compound; space group; method; remark; energy of mixing from Ba2IrO4 and Sr2IrO4 in the I4/mmm structure [meV/atom]
BaSr3Ir2O8; No. 38; SevenNet-l3i5 (machine-learned potential); doubtful: the cell and its end members may not have kept one structure; 7.842